Calculations on the Ca-Mn pair (CaGa–MnGa) in α-GaN (charge 0, spin 3/2, about Cs symmetry, nucleus: Ga with 4 N at 1.94 to 1.97 Å, 3.14 Å from the atom with the most spin, mean of 2 alike) with HSE06 (remark: the isotropic part lacks core polarization) yield a ⁶⁹Ga principal hyperfine coupling constant (smallest in magnitude) of 12.3 MHz, a ⁶⁹Ga principal hyperfine coupling constant (second largest in magnitude) of 12.9 MHz and a ⁶⁹Ga principal hyperfine coupling constant (largest in magnitude) of 15.0 MHz.